Calculated properties

Ni6MnZr in P4/mmm, No. 123; r2SCAN; EFG tensor eigenvalue Vzz for Zr -0.05 ×10²¹ V/m²; ηQ(Zr) 0.00; Zr quadrupolar coupling magnitude 0.213 MHz; highest Zr NQR frequency 0.064 MHz; EFG tensor eigenvalue Vzz for Mn -0.30 ×10²¹ V/m²; ηQ(Mn) 0.00